Computed values

FeGaO3 (space group P63/mmc) by optB86b-vdW (remark: not the ground state) -> mean atomic volume 10.6 A^3/atom
CoCu7 (space group Fmmm) by HSE12s -> mean atomic volume 12.3 A^3/atom
B4CO4 (space group I-4), at 5 GPa by PBEsol -> mean atomic volume 6.5 A^3/atom
Na2MoBr6 (space group R-3), -4.5% uniaxial strain along [11-20] by r2SCAN+rVV10 -> mean atomic volume 27.9 A^3/atom